Calculations on rhombohedral niobium cobalt nickel silicide Nb2CoNiSi2 in R-3m with vdW-DF-cx yield a formation energy of -0.1 eV atom⁻¹.
Calculations on trigonal tin silicide Sn5Si3 in P3m1 with GGA-PBE (remark: doubtful: it includes the strain energy of another functional's geometry) yield a formation energy of 0.2 eV atom⁻¹.
With MACE-MPA-0 (machine-learned potential), we obtain for trigonal ZnHgSeTe in P3m1 a formation energy of -0.4 eV atom⁻¹.
Calculations on trigonal Sn2Ge3Si3 in P3m1 with RPBE yield a formation energy of 0.1 eV atom⁻¹.
Calculations on tetragonal intermetallic Fe2Co2PtNi in P4mm with SevenNet-0 (machine-learned potential) yield a formation energy of 0.0 eV atom⁻¹.
Calculations on rhombohedral potassium sodium bromide KNaBr3 in R-3c with LAK (remark: doubtful: it includes the strain energy of another functional's geometry) yield a formation energy of -1.5 eV atom⁻¹.
With GGA-PBEsol, we obtain for Co3Ru2PtSi3 in Amm2 a formation energy of -0.3 eV atom⁻¹.
Calculations on cubic lanthanum lutetium sulfide LaLu3S4 in Pm-3m with DFT-LDA (remark: doubtful: it includes the strain energy of another functional's geometry) yield a formation energy of -2.0 eV atom⁻¹.
With SevenNet-l3i5 (machine-learned potential), we obtain for tetragonal SrPbNbTiO6 in I-4 a formation energy of -2.5 eV atom⁻¹.
Calculations on rhombohedral Sn5Ge4C in R3m with r2SCAN+SOC (remark: doubtful: it includes the strain energy of another functional's geometry) yield a formation energy of 0.4 eV atom⁻¹.
With PET-OMAD-S+D3(BJ) (machine-learned potential), we obtain for rhombohedral In2NCl in R3m a formation energy of -0.2 eV atom⁻¹.
Calculations on CTiO4 in Pmn21 with r²SCAN (remark: doubtful: it includes the strain energy of another functional's geometry) yield a formation energy of -1.5 eV atom⁻¹.
Calculations on tetragonal barium lead tin oxide BaPbSn2O6 in I-42m with MACE-MPA-0 (machine-learned potential) yield a formation energy of -1.9 eV atom⁻¹.
With rev-vdW-DF2, we obtain for trigonal WHfS2Te2 in P3m1 (remark: doubtful: it includes the strain energy of another functional's geometry) a formation energy of -0.7 eV atom⁻¹.
Calculations on orthorhombic strontium zirconium hafnium oxide Sr2ZrHfO6 in Pmm2 with GGA-PBE (remark: doubtful: it includes the strain energy of another functional's geometry) yield a formation energy of -3.3 eV atom⁻¹.
Calculations on 3R-CaSi2 (input structure: variant 1 in space group R-3m) with GGA-PBEsol yield a formation energy of -0.4 eV atom⁻¹. In experiments on CaSi2 (C12, R-3m), the formation enthalpy is -0.522 eV/atom (298 K).
With rVV10, we obtain for hexagonal cadmium tin oxide CdSnO2 in P-6m2 a formation energy of -1.2 eV atom⁻¹.
Calculations on Mg4SSeTe2 in R3m with GGA-PBE yield a formation energy of -1.1 eV atom⁻¹.
Calculations on trigonal tantalum niobium phosphide Ta2NbP3 in P-3m1 with r²SCAN yield a formation energy of -0.6 eV atom⁻¹.
Calculations on a 2D form of Bi2SeTe2 with PET-OMat-S (machine-learned potential) yield a formation energy of -0.3 eV atom⁻¹.
With MACE-MPA-0 (machine-learned potential), we obtain for rhombohedral Zn3GeO4 in R3m (remark: doubtful: it includes the strain energy of another functional's geometry) a formation energy of -1.4 eV atom⁻¹.
With PBE+D3(BJ), we obtain for rhombohedral In3GaSe2S2 in R3m a formation energy of -0.5 eV atom⁻¹.
Calculations on orthorhombic Al3InSb2As2 in Pmm2 with GGA-PBEsol yield a formation energy of -0.2 eV atom⁻¹.
Calculations on orthorhombic Sr6SiGeO2 in Pmma (Pmma atomic arrangement with 67% mixed pairs) with MACE-MPA-0 (machine-learned potential) yield a formation energy of -1.4 eV atom⁻¹.